First-principles data

With r²SCAN+rVV10, we obtain for monoclinic aluminium orthovanadate (space group Pc) a magnetic moment of 0.0 Bohr magnetons per atom.
Calculations on rhombohedral Zr₂Se₃ (space group R3m) with r²SCAN+D4 (remark: the magnetic order is undecided) yield a magnetic moment of 0.3 Bohr magnetons per atom.